Computed values

ordered Ga0.125Al0.875N (space group Cm), gold interstitial defect, ordered phase of the alloy by DFT (r2SCAN) (remark: this charge state isn't settled) -> nearest-neighbor Au-N distance (charge state +2) 1.92 Å
SiMe4 adsorbed on bare rutile SnO2(110), molecular adsorbate, areal density 0.78 nm⁻² by r2SCAN+rVV10 -> length of the shortest adsorbate-to-surface C-Sn bond 2.83 Å, largest adsorption-induced change in Si-C bond length 0.018 Å
isolated Pd atom adsorbed at the B-type ledge of Rh(111) (triangular microfacet geometry) by RPBE (remark: the same calculation in r2SCAN+rVV10 missed its lab check on metal adatoms) -> Ead at the lower side of the step edge (isolated-atom reference, negative = stable) -3.233 eV
clean (-111) face of ZrO2 in the monoclinic phase, N atom (bonded to N and C, and to Zr of the surface) of intact adsorbed benzotriazole, adsorption density 0.75 nm⁻² by r2SCAN on r2SCAN+rVV10 geometries -> Q_Bader of N (ground state) -0.70 e
SiMe4 adsorbed on hydroxylated β-Ga2O3(010), with 5.8 terminal OH and 5.8 bridging OH per nm², molecular adsorbate, areal density 0.73 nm⁻² by ωB97M-V//r2SCAN+rVV10 (remark: not checked against measurements) -> adsorption energy, defined as E(adsorbate/surface) − E(surface) − E(free adsorbate) -0.54 eV
α-cristobalite SiO2(101), θ(F) = 4.9 nm⁻², ligand transfer F* + CF3COOH → CF3COO* + HF, which hands CF3COO to a top Si atom (originally bonded to 3 O and 1 F), in-plane supercell area: 1.63 nm2 by transition-state theory on ωB97M-V//r2SCAN+rVV10 with a CCSD(T) cluster correction (remark: r2SCAN+rVV10 missed its lab check on barriers) -> base-10 logarithm of the forward rate per unoccupied site in s⁻¹, from the gas at 1 Torr, 150 °C -10.6, base-10 logarithm of the forward rate per unoccupied site in s⁻¹, from the gas at 1 Torr, 250 °C -8.6, base-10 logarithm of the forward rate per unoccupied site in s⁻¹, from the gas at 1 Torr, 350 °C -7.2, log10 of the rate constant (s⁻¹) from the adsorbed state at 150 °C -4.0, log10 of the rate constant (s⁻¹) from the adsorbed state at 250 °C -1.0, log10 of the rate constant (s⁻¹) from the adsorbed state at 350 °C 1.0
amorphous InGaO_x (In/Ga = 2/1), O atom (bonded to 3 In; 2.94 Å from the defect) at an O vacancy holding one H (charge +1; as H on metal; the missing O was bonded to 2 In and 1 Ga; nearest metals Ga at 1.9 Å, In at 2.1 Å, In at 2.4 Å, Ga at 3.0 Å and In at 3.1 Å) by DFT (r2SCAN) (remark: not checked against measurements; a learned potential made the glass; without the cell's charged background, about 0.2 eV higher per unit of positive charge; with the core hole its sign may differ) -> initial-state O 1s core-level binding energy shift relative to the O average in the defect-free film 0.00 eV, initial-state contribution to the O 1s binding energy shift, referenced to the same atom with no defect present 0.30 eV
Se at the Cu/TiN coincidence phase boundary with (111) planes facing each other and N-terminated TiN, areal solute density 1/0.66 nm⁻², commensurate 4:3 surface cells, θ = 30°, ε(TiN) = -2.4%, -2.4% by RPBE (remark: the same calculation in r2SCAN missed its lab check; an idealized interface, with no sites tried inside the TiN) -> Rice-Wang embrittlement energy per solute atom, signed negative for embrittlers and positive for cohesion enhancers, solute ending up on the TiN fracture surface -0.17 eV
O vacancy with Mg in place of Hf beside it near the interface of monoclinic HfO2(001) on amorphous SiO2, defect depth 0.7 Å from interface 1, host m-HfO2 by hybrid DFT (HSE06) (remark: one site in one model; a hybrid's energy for a metal is a doubtful reference; not checked against measurements) -> passivation reaction energy (negative if exothermic) exchanging atoms with hcp Mg and hcp Hf (Fermi level at mid-gap of monoclinic HfO2) 2.34 eV
gas-phase protolysis Al(CH3CH(CH3)O)(CH3)2 + HBr → Al(CH3CH(CH3)O)(CH3)Br + CH4 by ωB97X-D3(BJ) -> d(Al–Br) of the new bond in the first product 2.26 Å, Mayer bond order between the newly bonded Al and Br atoms in the first product 1.13, Hirshfeld charge q(Al) in the first product 0.58 e, length of the newly formed H–C bond in the second product 1.10 Å, Mayer's bond order for the new hydrogen-carbon bond in the second-listed product 1.00
adsorbate-free rutile-type GeO2(110), ordered monolayer of the phosphonic acid C18H39O3P (R-PO(OH)2 → RPO3H* + H*, R = octadecyl, H* on a surface anion), 3.74 molecules/nm², 2 per cell by BEEF-vdW on rev-vdW-DF2 geometries (remark: not checked against measurements; sensitive to the slab's thickness; protons moved, so the layer isn't quite the equation's product) -> per-molecule reaction energy ΔEr (from the uncoated surface and gaseous reactant, ΔEr < 0 favorable) -2.99 eV
amorphous In-Ga-Zn oxide (In:Ga:Zn = 2:3:1), O atom (bonded to 2 In, 1 Ga and 1 Zn; 3.59 Å from the defect) at interstitial H (charge -1; as a hydroxyl; nearest metals Ga at 2.6 Å, Ga at 2.6 Å, Ga at 2.8 Å, Ga at 3.4 Å and Zn at 3.4 Å) by HSE06 on r2SCAN geometries (remark: such values missed their lab check; a learned potential made the glass; it may ionize in a larger cell; metals trap two of the electrons, and in HSE06 such forms are almost never as stable as charge +1) -> C_Q(¹⁷O) -2.67 MHz
Si–O scission (cluster: Si(OSiH3)2(CH3)-OSiH3, model for: low-k SiCOH, etchant: aq. HF with H3O⁺), microsolvated by 3 additional H2O, c(preassociated etchant) = 1 mol/L, associative path by ωB97M-V/SMD//B3LYP-D4 (remark: this method missed its lab check; the change with temperature is unreliable) -> Δ‡G at 80 °C (greatest increase from the reactants or any preceding local minimum) 97.5 kJ/mol, log10 of the per-bond transition state theory rate in s⁻¹ at 80 °C with 1 M preformed etchant complex -1.5
Sn at the symmetric [1-100] tilt grain boundary with (11-23) boundary plane in hcp Ru, one segregated atom for every 0.83 nm² of boundary by RPBE (remark: only its sign in r2SCAN was checked against measurements) -> change in Griffith work of interfacial separation per solute atom (Rice-Wang, negative if embrittling), solute at the energetically preferred site on either fracture surface -1.64 eV
TiO2(101) (anatase, clean surface), Cl atom (bonded to 3 F, and to O of the surface) of intact adsorbed ClF3, adsorption density 0.86 nm⁻² by r2SCAN+rVV10 (remark: at best metastable, as a reacted form is lower) -> Cl-F bond length (min) 1.68 Å, longest Cl–F bond length 1.85 Å, length of the Cl-O bond to the substrate 2.03 Å, perpendicular height above the outermost heavy atom of the adsorbate-free substrate 1.5 Å
the reaction SiH4* + Cl* → SiH3* + HCl* on Ru/Si-terminated CsCl-type RuSi(110) precovered with 7.2 Cl per nm², 0.97 nm² cell by RPBE//rev-vdW-DF2 (remark: not checked against measurements; the surface itself rearranges; the layer rearranges into a higher form than its reference, and a lower one may exist; an adsorbed state may be short-lived) -> reaction energy with each species adsorbed separately -0.21 eV